Calculated properties

Within DFT (r2SCAN), monoclinic SnAu4Sb [C2/m] is found to have a partial DOS of Au 5d states at E_F per eV and Au atom of 0.094, a partial DOS of Sn 5s states at E_F per eV and Sn atom of 0.063, a partial DOS of Sn 5p states at E_F per eV and Sn atom of 0.44, a partial DOS of Sb 5s states at E_F per eV and Sb atom of 0.051 and a partial DOS of Sb 5p states at E_F per eV and Sb atom of 0.62. SrCu2BS4 [I-42m] was studied in DFT (r2SCAN), where its partial DOS of Sr 4d states at E_F per eV and Sr atom equals 0.060, its partial DOS of Cu 3d states at E_F per eV and Cu atom equals 0.67, its partial DOS of B 2p states at E_F per eV and B atom equals 0.045 and its partial DOS of S 3p states at E_F per eV and S atom equals 0.49. Within DFT (r2SCAN), hexagonal Ir3TmB2 [P6/mmm] is found to have a partial DOS of Tm 5d states at E_F per eV and Tm atom of 0.18, a partial DOS of Ir 5d states at E_F per eV and Ir atom of 0.33 and a partial DOS of B 2p states at E_F per eV and B atom of 0.13. Within DFT (r2SCAN), Cu3CrTe3S [R3m] is found to have a partial DOS of Cu 3d states at E_F per eV and Cu atom of 0.14, a partial DOS of Cr 3d states at E_F per eV and Cr atom of 0.63, a partial DOS of Te 5s states at E_F per eV and Te atom of 0.004, a partial DOS of Te 5p states at E_F per eV and Te atom of 0.29 and a partial DOS of S 3p states at E_F per eV and S atom of 0.14. tetragonal Ir4CaSi3 [P4/mmm] was studied in DFT (r2SCAN), where its partial DOS of Ca 3d states at E_F per eV and Ca atom equals 0.22, its partial DOS of Ir 5d states at E_F per eV and Ir atom equals 0.32 and its partial DOS of Si 3p states at E_F per eV and Si atom equals 0.20. Within DFT (r2SCAN), monoclinic AuAg3Sr2 [Cm] is found to have a partial DOS of Sr 4d states at E_F per eV and Sr atom of 0.40, a partial DOS of Ag 4d states at E_F per eV and Ag atom of 0.024 and a partial DOS of Au 5d states at E_F per eV and Au atom of 0.039. Within r²SCAN+rVV10, monoclinic Sc5Te8 [C2/m] is found to have a partial DOS of Sc 3d states at E_F per eV and Sc atom of 0.11, a partial DOS of Te 5s states at E_F per eV and Te atom of 0.004 and a partial DOS of Te 5p states at E_F per eV and Te atom of 0.38. Hf3Zn2Ga4 [C2/m] was studied in DFT (r2SCAN), where its partial DOS of Hf 5d states at E_F per eV and Hf atom equals 0.43, its partial DOS of Zn 3d states at E_F per eV and Zn atom equals 0.010, its partial DOS of Ga 4s states at E_F per eV and Ga atom equals 0.009 and its partial DOS of Ga 4p states at E_F per eV and Ga atom equals 0.077. monoclinic TaTi2Sc3N6 [C2/m] was studied in DFT (r2SCAN), where its partial DOS of Sc 3d states at E_F per eV and Sc atom equals 0.25, its partial DOS of Ti 3d states at E_F per eV and Ti atom equals 0.96, its partial DOS of Ta 5d states at E_F per eV and Ta atom equals 0.65 and its partial DOS of N 2p states at E_F per eV and N atom equals 0.093. Within r²SCAN+rVV10, tetragonal ordered In0.5Al0.5Se [I4/mcm] is found to have a partial DOS of In 5s states at E_F per eV and In atom of 0.047, a partial DOS of In 5p states at E_F per eV and In atom of 0.063, a partial DOS of Al 3p states at E_F per eV and Al atom of 0.006 and a partial DOS of Se 4p states at E_F per eV and Se atom of 0.044. Sr2Mg4Au3In [P-4m2] was studied in DFT (r2SCAN), where its partial DOS of Sr 4d states at E_F per eV and Sr atom equals 0.83, its partial DOS of Au 5d states at E_F per eV and Au atom equals 0.052, its partial DOS of In 5s states at E_F per eV and In atom equals 0.063 and its partial DOS of In 5p states at E_F per eV and In atom equals 0.78. TaIr2 [C2/m] was studied in DFT (r2SCAN), where its partial DOS of Ta 5d states at E_F per eV and Ta atom equals 0.47 and its partial DOS of Ir 5d states at E_F per eV and Ir atom equals 0.59.